Calculated properties

We ran a mean-field microkinetic model on rev-vdW-DF2 (worse than guessing on published processes) on thermal ALD of HfSi on Si-terminated HfSi(210) (axes b < c < a) from Hf(N(CH3)2)4, then SiH3CH3 (doses: 10 Pa for 2 s then 100 Pa for 10 s, with 5 s purges) (remark: this model missed its lab check; growth from the precursor alone may be false; the model has no sink for the precursor's carbon, so any that stays limits growth; saturation is unsure, as dense layers rebuild the surface; no growth of HfSi, with solid C favoured; that may be false, as this functional puts deposition too far uphill) and found that its net GPC (Hf, 100 °C) is 0.00 atoms/nm², its net GPC (Si, 100 °C) is 0.00 atoms/nm², its net GPC (Hf, 200 °C) is 0.0092 atoms/nm², its net GPC (Si, 200 °C) is 0.018 atoms/nm², its net GPC (Hf, 400 °C) is 0.00 atoms/nm² and its net GPC (Si, 400 °C) is 0.00 atoms/nm².
When Ag incorporated on the Nb sublattice (Ag_Nb) in B-Nb2O5 (with the pure elements as reservoirs) is calculated with r²SCAN with HSE06 band edges (remark: not checked against measurements), the formation energy with the Fermi level at midgap is 11.81 eV and the favored charge state for the Fermi level at the gap center is -2 e.
When an O vacancy near the interface of amorphous SiO2 on amorphous InGaZnO4 (model 2) (1.7 Å into the amorphous SiO2 from interface 1) is calculated with HISS (remark: one site in one model; a metastable level in HSE06; a nearby site is lower; a lower state of another sort isn't counted; includes a wider rearrangement of the stack; the same calculation in HSE06 missed its lab check), the trap energy ET − EV for the +2/+1 transition, with respect to the a-InGaZnO4 valence band is 3.00 eV.
We ran r²SCAN+rVV10 with HSE06 band edges on Si in an interstitial position (Si_i) in ordered Mg0.5Zn0.5Se (P-4m2, No. 115) (an ordered alloy) (remark: a lower state may be missing; a charge may not be stable; the host's gap may be too narrow) and found that its (2+/1+) CTL above the VBM is 1.41 eV, its (2+/1+) CTL below the CBM is 1.53 eV, its (1+/0) CTL above the VBM is 1.58 eV, its (1+/0) CTL below the CBM is 1.36 eV, its (0/2−) CTL above the VBM is 2.82 eV and its (0/2−) CTL below the CBM is 0.12 eV.
When NH2/NH-terminated β-Si3N4(10-10) (4.5/4.5 per nm²) after swapping 1.5 NH2 per nm² for Cl (1.32 nm² cell) is calculated with r²SCAN+rVV10 (remark: from a provisional projection), the back-bond strength as mean ICOHP before modification, Si–N bonds that stay intact at surface Si bonding to 1 added Cl is -8.15 eV and the back-bond strength as mean ICOHP after modification, intact Si–N bonds of surface Si bonded to 1 added Cl is -8.24 eV.
We ran ωB97M-V/C-PCM//B3LYP-D4 on the Si–Si bond-breaking reaction in H2O solution between the NH2O⁻ anion and an edge SiHF-Si unit of the H-saturated Si10 cage representing a silicon (100) facet (3 further explicit waters, etchant at 1 mol/L, associative path) (remark: this method missed its lab check; another path, with a much lower barrier, may be taken instead) and found that its activation free energy at 25 °C (largest rise from the reactants or any earlier minimum) is 52.6 kJ mol⁻¹ and its per-bond log10 TST rate (rate in s⁻¹) for 1 M etchant at T = 25 °C is 3.6.
We ran PBEsol on r²SCAN geometries on Sc migration by the vacancy mechanism in RuAl (Pm-3m) (starting from Sc on Ru's site and a vacancy of Ru, whose lowest pair has Sc moved to Al's site) (remark: not checked against measurements; an upper bound; activation energies built on it missed their lab check) and found that its 3D migration barrier is 2.28 eV and its highest transition-state energy among the impurity hops, referenced to the ground-state impurity–vacancy complex is 1.65 eV.
When the splitting of CHNC* into CH* and CN* on the scandium/silicon-terminated (010) face of ScSi (c the shortest axis, b the longest) is calculated with r²SCAN+rVV10//rev-vdW-DF2 (remark: not checked against measurements), the ΔEr (each adsorbed species calculated separately) is -1.24 eV.
We ran r²SCAN+rVV10 on one N atom on free-standing monolayer h-BN with a four-atom hole (one N and its three neighbours) whose 6 rim atoms each carry one H (remark: barely checked against measurements; a lower state that displaces an atom of the sheet isn't counted) and found that its BE at the most stable site (vs. gas-phase atom, positive if bound) is 1.52 eV, its ΔE relative to ½ N2, deepest site is 3.25 eV and its ΔE vs a pristine-sheet adatom (deepest site) is -1.34 eV.
We ran r²SCAN+rVV10 on a gain peak (mostly the O-H stretch of hydrogen-bonded OH bonded to Si) in the infrared difference spectrum (after less before, reacting groups only, field normal to the surface, 20 cm-1 line width) of the step O-Ru(C5H5)* + H2O + H2O → O-Ru(OH)* + CpH + H2O (earlier: RuCp2 binds at O-H and loses Cp as CpH) on α-cristobalite SiO2(101) with a single-silanol density of 4.9 nm⁻² (1.6 nm² cell) (remark: such values missed their lab check in r2SCAN+rVV10; the product may have lower forms) and found that its harmonic frequency is 3307 1/cm.
We ran RPBE on rescaled r²SCAN geometries on an excess chlorine atom in a-Mo2C (in one cell, at the highest saddle of the easiest endless path, with nearby atoms Mo 2.22, Mo 2.29, Mo 2.29, Mo 2.48, Mo 2.62 Å away, without zero-point energy) (remark: not checked against measurements; an unconverged hop may be higher; for H in metallic glasses such barriers are mostly above the measured ones; a learned potential made the glass) and found that its per-atom activation energy of the permeation coefficient with Cl2 gas as the reference state is 5.10 eV.
When Mg/W co-substituted wurtzite AlN with cation-site fractions of 6.25% Mg and 2.08% W (stress-free, one quasi-random Al44Mg3WN48 cell, uniform polarization reversal through the layered hexagonal structure) is calculated with DFT (LDA) (remark: the same calculation in r2SCAN+rVV10 missed its lab check; real films switch at far lower fields), the theoretical intrinsic coercivity from the steepest slope of the polarization-reversal path, forward is 21.8 MV/cm and the backward intrinsic coercive field (maximum-slope estimate from the switching path) is 23.0 MV/cm.